DFT results

1. ordered Cd0.5Hg0.5S0.25Se0.5Te0.25 [No. 5]: LAK (remark: doubtful: it includes the strain energy of another functional's geometry) E_mix (ref. Cd4SSe2Te and Hg4SSe2Te, both I-42m) 3.128 meV atom⁻¹